Computed values

Compound, System, Method, Remark, ΔE_ads (negative for stable adsorption) [eV]
H2 on the (321) surface of molybdenum precovered with 16.2 silicon atoms per nm², lateral cell area: 1.11 nm², rev-vdW-DF2, this method missed its lab check on clean surfaces, -0.07